r²SCAN predicts that an As substitutional on Sb in CuTi₅Sb₃ (space group P6₃/mcm, No. 193) (sublattice concentration 1/12) has a density of states N(E) averaged over approximately E_F ± 0.4 eV of 0.675 states/eV per atom.
r2SCAN+SOC predicts that a Ca substitutional on Y (next to 6 Ag and 4 Au) in Ag₃AuY₂ (space group P4mm, No. 99) (sublattice concentration 1/8) has a density of states N(E) averaged over approximately E_F ± 0.4 eV of 0.355 states/eV per atom.
LDA gives PtNb₂Si₂ (space group P4/mbm, No. 127) a density of states N(E) averaged over approximately E_F ± 0.4 eV of 0.562 states/eV per atom.
PBEsol predicts that neutral antisite Ga on the Ag sublattice in Ga₃AgBa (space group I4mm, No. 107) (25-atom simulation cell) has a density of states N(E) averaged over approximately E_F ± 0.4 eV of 0.418 states/eV per atom.
r2SCAN+D3(BJ) predicts that an In substitutional on Ta in RuTaBa₂O₆ (space group Fm3̄m, No. 225) (sublattice concentration 1/4) has a density of states N(E) averaged over approximately E_F ± 0.4 eV of 0.237 states/eV per atom, a spin polarization near E_F of -93.54 %, a M_tot per cell of 6 μB and a largest local magnetic moment (spin contribution) of 1.039 μB.
LDA predicts that NiRh₇ (space group Fm3̄m, No. 225) has a density of states N(E) averaged over approximately E_F ± 0.4 eV of 1.559 states/eV per atom.
SG4 gives a Zn substitutional on Ge in TaGe₂ (space group P3₂12, No. 153) (sublattice concentration 1/18) (remark: doubtful: the average over energy may be far from the value at the Fermi level itself, and can even change the other way) a density of states N(E) averaged over approximately E_F ± 0.4 eV of 0.304 states/eV per atom.
WC predicts that CV₂ (space group P3̄m1, No. 164) has a density of states N(E) averaged over approximately E_F ± 0.4 eV of 0.629 states/eV per atom.
HISS predicts that a neutral Ga vacancy defect (10-fold site) in Al₂Ga₃Y (space group P3̄m1, No. 164) (36-atom simulation cell) (remark: doubtful) has a density of states N(E) averaged over approximately E_F ± 0.4 eV of 0.318 states/eV per atom.
r2SCAN+D3(BJ) predicts that TaHfTiSe₆ (space group P3m1, No. 156) has a density of states N(E) averaged over approximately E_F ± 0.4 eV of 0.320 states/eV per atom.
r²SCAN gives AlGa₃N₃As (space group Cm, No. 8) a density of states N(E) averaged over approximately E_F ± 0.4 eV of 0.031 states/eV per atom.
PBEsol gives an O substitutional on N in Mn₃N₂ (space group P4/mmm, No. 123) (sublattice concentration 1/16) a density of states N(E) averaged over approximately E_F ± 0.4 eV of 0.637 states/eV per atom, a spin polarization near E_F of 1.91 %, a M_tot per cell of 0.325 μB and a largest local magnetic moment (spin contribution) of 2.632 μB.
r2SCAN+D3(BJ)-ATM gives neutral antisite Cu on the Pd sublattice (site 2 of 4) in In₂CuPd₉ (space group P4/mmm, No. 123) (24-atom simulation cell) a density of states N(E) averaged over approximately E_F ± 0.4 eV of 0.711 states/eV per atom.
r²SCAN gives TaHfC₂ (space group P3m1, No. 156) a density of states N(E) averaged over approximately E_F ± 0.4 eV of 0.229 states/eV per atom.
r2SCAN+SOC predicts that Cu₄IrNb (space group F4̄3m, No. 216) has a density of states N(E) averaged over approximately E_F ± 0.4 eV of 0.329 states/eV per atom.
LDA gives PbCd₂Sn₂SeTe₄ (space group Cmmm, No. 65) a density of states N(E) averaged over approximately E_F ± 0.4 eV of 0.197 states/eV per atom.
GAM predicts that TaNb4Ga3 (space group I4/mcm) has a density of states N(E) averaged over approximately E_F ± 0.4 eV of 0.687 states/eV per atom.
PBEsol gives Al₂Ag₆La (space group P4/mmm, No. 123) a density of states N(E) averaged over approximately E_F ± 0.4 eV of 0.432 states/eV per atom.
optB88-vdW predicts that a neutral C vacancy defect in CSi₇ (space group P4̄m2, No. 115) (32-atom simulation cell) has a density of states N(E) averaged over approximately E_F ± 0.4 eV of 0.083 states/eV per atom.
LDA predicts that neutral antisite Sc on the Hf sublattice in Zn₄HfSc₃ (space group P4/mmm, No. 123) (32-atom simulation cell) has a density of states N(E) averaged over approximately E_F ± 0.4 eV of 0.849 states/eV per atom.
HISS predicts that a neutral Au vacancy defect (next to 12 Au) in Au₇Ni (space group Fm3̄m, No. 225) (32-atom simulation cell) (remark: doubtful: the average over energy may be far from the value at the Fermi level itself, and can even change the other way) has a density of states N(E) averaged over approximately E_F ± 0.4 eV of 0.277 states/eV per atom.
MS-B86bl predicts that a neutral Mn vacancy defect in IrMnHf₂ (space group Fm3̄m, No. 225) (32-atom simulation cell) has a density of states N(E) averaged over approximately E_F ± 0.4 eV of 0.276 states/eV per atom.
HSE06 gives a P substitutional on As in PdRuAs (space group F4̄3m, No. 216) (sublattice concentration 1/16) a density of states N(E) averaged over approximately E_F ± 0.4 eV of 0.351 states/eV per atom.
rev-vdW-DF2 predicts that InAu₄Sc₂Mg (space group R3̄m, No. 166) has a density of states N(E) averaged over approximately E_F ± 0.4 eV of 0.475 states/eV per atom.